First-principles data

Within MACE-MPA-0 (machine-learned potential), InAgRb2Br4 (space group P2/m, no. 10) is found to have a modulus of rigidity (Hill average) of 5.74 GPa, an E_Hill of 14.78 GPa, a νH of 0.289, a polycrystalline P-wave velocity of 2.232 km/s, a polycrystalline transverse sound velocity of 1.216 km/s and a Debye temperature derived from elastic moduli of 120.0 K.